Simulation summary

FeRh3Al2 (space group P4/mmm), -3% uniaxial strain along [100] | PBEsol+SOC | magnetization M 0.67 μB per atom
In2Si2S3O3 (space group P1), +1% uniaxial strain along [001] | HSE06 | longest center-to-vertex distance in the Si coordination polyhedron 1.646 Å | average Poisson strain -0.247 %